Computed values

We ran r²SCAN+rVV10 on Cs3Pb2SnCl9 (#164) and found that its number of electrons in occupied 5p states per Cs atom is 6.0, its occupied Cs 5p band centre relative to the VBM is -8.87 eV, its number of electrons in occupied 6s states per Pb atom is 1.9, its occupied Pb 6s band centre relative to the VBM is -7.47 eV, its number of electrons in occupied 6p states per Pb atom is 1.3 and its number of electrons in occupied 5s states per Sn atom is 1.9. We ran r²SCAN+rVV10 on C11H17NO9Zn (#1) and found that its number of electrons in occupied 2p states per N atom is 3.8, its occupied N 2p band centre relative to the VBM is -5.12 eV, its number of electrons in occupied 1s states per H atom is 0.5, its occupied H 1s band centre relative to the VBM is -5.86 eV, its number of electrons in occupied 3d states per Zn atom is 10 and its occupied Zn 3d band centre relative to the VBM is -3.76 eV. We ran DFT-r2SCAN on ZrMoCr4 (#216) and found that its number of electrons in occupied 4d states per Zr atom is 3.0, its band center ε_4d − EF of occupied Zr states is -2.31 eV, its number of electrons in occupied 4d states per Mo atom is 5.2, its band center ε_4d − EF of occupied Mo states is -2.31 eV, its number of electrons in occupied 3d states per Cr atom is 5.1 and its band center ε_3d − EF of occupied Cr states is -2.10 eV. We ran DFT-r2SCAN on BaLa2Ag3 (#123) and found that its number of electrons in occupied 5p states per Ba atom is 6.0, its band center ε_5p − EF of occupied Ba states is -14.34 eV, its number of electrons in occupied 5d states per La atom is 2.4, its band center ε_5d − EF of occupied La states is -1.71 eV, its number of electrons in occupied 4f states per La atom is 0.1 and its band center ε_4f − EF of occupied La states is -1.63 eV. We ran r²SCAN+rVV10 on RhBi3Te (#11) and found that its number of electrons in occupied 4d states per Rh atom is 8.4, its band center ε_4d − EF of occupied Rh states is -2.78 eV, its number of electrons in occupied 6s states per Bi atom is 1.9, its band center ε_6s − EF of occupied Bi states is -11.02 eV, its number of electrons in occupied 6p states per Bi atom is 2.9 and its band center ε_6p − EF of occupied Bi states is -3.24 eV. When Mn3B7O13Cl (F-43c) is calculated with r²SCAN+U, the number of electrons in occupied 3p states per Cl atom is 5.7 and the occupied Cl 3p band centre relative to the VBM is -2.46 eV. We ran r²SCAN+rVV10 on K2CaCdBi2 (#72) and found that its number of electrons in occupied 6p states per Bi atom is 4.7 and its occupied Bi 6p band centre relative to the VBM is -1.02 eV. When GeSiON2 (#4) is calculated with DFT-r2SCAN, the number of electrons in occupied 2p states per O atom is 5.1, the occupied O 2p band centre relative to the VBM is -3.27 eV, the number of electrons in occupied 2p states per N atom is 4.5 and the occupied N 2p band centre relative to the VBM is -3.14 eV.